1. Sn2PbSi5 [P-42m], -0.75% uniaxial strain along [001]: HSE06 calculated VBM–CBM gap 0.45 eV
2. InWN3 [R3c]: r2SCAN (remark: without LO-TO splitting) maximum zone-center phonon frequency (no LO-TO splitting) 947 1/cm
3. Al4AsSb3 [P3m1]: PBEsol GH 29.57 GPa, VRH-averaged elastic modulus E 75.62 GPa, C11 99.92 GPa, C12 38.56 GPa, C13 29.37 GPa
4. MoCo [#123], (001)-plane biaxial strain: +2%: HSE06 lowest ω_opt(Γ) (< 0 if imaginary) 165.4 1/cm
5. Mn2FeAl [#123]: PBEsol magnetic moment 1.34 μB per atom
6. ordered In0.5Al0.5Te [#12]: HSE06 cell volume per atom 28.7 Å³ per atom
7. Ta2CO [#156]: HSE03 cell volume per atom 13.5 Å³ per atom
8. RbZnInBr6 [#149]: r2SCAN εs 7.7